First-principles data

r²SCAN run on MgGeTeO6 (P-31c) finished: CBM effective mass = 0.40 m₀
r²SCAN run on BaSeO4 (I41/a) finished: Ba 5p PDOS per atom integrated over occupied states = 5.9, occupied Ba 5p band center relative to the valence band maximum = -9.93 eV, Se 4p PDOS per atom integrated over occupied states = 1.4, occupied Se 4p band center relative to the valence band maximum = -5.00 eV, O 2p PDOS per atom integrated over occupied states = 5.0, occupied O 2p band center relative to the valence band maximum = -1.93 eV
r²SCAN run on Sc2NbSi2 (P4/mbm) finished: electronic density of states at the Fermi level N(EF) = 0.35 per eV per atom
r²SCAN run on AgPb2NpO8 (C2/m) finished: total magnetic moment per atom = 0.00 μB/atom
r²SCAN+rVV10 run on RaGdAgSe3 (Cmcm) finished: valence-band separation Ev1 − Ev2 within the VBM spin channel = 0.00 eV
r²SCAN run on Ba11Os4O24 (I41/a) finished: valence-band separation Ev1 − Ev2 within the VBM spin channel = 0.00 eV
r²SCAN run on TaNi2Zn (Fm-3m) finished: Ni–Zn nearest-neighbor distance = 2.55 Å, Ta–Ni nearest-neighbor distance = 2.55 Å
r²SCAN run on CaRhSi2 (Pnma) finished: ε1 at 633 nm = -5.0, imaginary part of the dielectric function at 633 nm = 19
r²SCAN+U run on ZnNiFeO(PO4)2 (Pnma) finished: hole eff. mass (b direction) = 0.65 m₀, a-axis hole effective mass = 13 m₀
r²SCAN run on Y2Ni4PdAs3 (P-4m2) finished: As 4s PDOS per atom integrated over occupied states = 1.6, occupied As 4s band centre relative to EF = -12.21 eV, As 4p PDOS per atom integrated over occupied states = 3.8, occupied As 4p band centre relative to EF = -4.50 eV
r²SCAN run on Ta3V8Au (P3m1) finished: calculated band gap = 0.00 eV
r²SCAN+rVV10 run on BaUP2S8 (P42/mbc) finished: Ba 5p PDOS per atom integrated over occupied states = 6.0, occupied Ba 5p band center relative to the valence band maximum = -12.22 eV, U 6d PDOS per atom integrated over occupied states = 2.3, U 5f PDOS per atom integrated over occupied states = 2.8, occupied U 5f band center relative to the valence band maximum = -0.59 eV, P 3p PDOS per atom integrated over occupied states = 2.8
r²SCAN with spin–orbit coupling run on AgBi2VO6 (R3) finished: r2SCAN band gap with spin-orbit coupling = 1.55 eV
r²SCAN run on CrRh2O6 (P42/mnm) finished: Cr-3d N(EF) per eV per Cr atom = 0.23, Rh-4d N(EF) per eV per Rh atom = 0.42, O-2p N(EF) per eV per O atom = 0.17
r²SCAN run on Nb5Cu (Cmmm) finished: Nb 4d PDOS per atom integrated over occupied states = 4.3, occupied Nb 4d band centre relative to EF = -1.85 eV, Cu 3d PDOS per atom integrated over occupied states = 9.6, occupied Cu 3d band centre relative to EF = -3.32 eV
r²SCAN run on Ti2Ta2Mo3 (C2/m) finished: stiffness coefficient c44 = 53.4 GPa, stiffness coefficient c55 = 72.9 GPa, stiffness coefficient c66 = 82.3 GPa, stiffness coefficient c15 = -9.8 GPa, stiffness coefficient c25 = 3.9 GPa, stiffness coefficient c35 = 11.3 GPa
r²SCAN run on double perovskite Sr2MgOsO6 finished: d ln M/d ln V = 0.04, hydrostatic bulk modulus = 145 GPa
HSE run on La2CuRhO6 (R-3) finished: calculated Eg^dir = 1.06 eV
r²SCAN run on LaPt3B (P4mm) finished: unscreened Drude ħω_p = 3.61 eV, lowest plasmon energy = 14.18 eV, solar absorptivity of the opaque material = 43 %, visible light transmission (VLT) through a 10 nm film = 19 %, width of the hyperbolic frequency range = 0.00 eV, ⟨ε2^inter⟩ (800–2500 nm) = 26
r²SCAN run on SrZnAl3 (I4mm) (remark: metallic, and in good metals electrons carry most of the heat) finished: Pugh ratio (K/G) = 1.24, speed of longitudinal sound waves = 5.88 km/s, transverse speed of sound = 3.67 km/s, average speed of sound = 4.04 km/s, Debye temperature (ΘD) = 436 K, glass limit of κ_lat = 0.97 W/(m K)
r²SCAN run on vanadium diarsenide (C2/m) finished: V 3d PDOS per atom integrated over occupied states = 4.0, occupied V 3d band centre relative to EF = -1.94 eV, As 4s PDOS per atom integrated over occupied states = 1.7, occupied As 4s band centre relative to EF = -11.12 eV, As 4p PDOS per atom integrated over occupied states = 3.4, occupied As 4p band centre relative to EF = -3.65 eV
r²SCAN run on Pt2Ag2Au3 (C2/m) finished: ε2^inter(0.5 eV) = 62, ε2^inter(0.75 eV) = 39, ε2^inter(1 eV) = 30, ε2^inter(1.25 eV) = 23, ε2^inter(1.5 eV) = 20, ε2^inter(2 eV) = 16
r²SCAN run on Ti2TaNb2B6 (Cmmm) finished: B 2p PDOS per atom integrated over occupied states = 2.5, occupied B 2p band centre relative to EF = -4.54 eV
r²SCAN run on Mg5In (Cm) finished: ρ × λ (worst axis) = 13.4 ×10⁻¹⁶ Ω m²